crystal  space group  system  method  CBM depth below vacuum [eV]
LiZnN  -  (110) film, about 10 Å thick, with In for the outermost Li  rVV10  3.51
TiSiO<sub>4</sub>(001)  #4  4.8 Å thick film  AM05  5.14